Simulation summary

Formula, Case, Method, Remark, "C 1s binding energy (referenced to the vacuum level of the adsorbate-free surface, calibrated to one measured line) [eV]"
"dried amorphous SiO2, with strained, exposed Si and 1.4 free OH per nm²", "C atom (in C9H17N2Zr; bonded to 3 H and N; one of 4 alike) of reacted ZrCp(NMe2)3 (split into C9H17N2Zr (on O) and C2H6N (on Si)), coverage 0.69 per nm²", r2SCAN ΔSCF on r2SCAN+rVV10 geometries, "its lab check passed, but had no case like this; one small patch, and a learned potential made the glass; the surface is metastable, as it has a lower form; other products may be lower", 290.79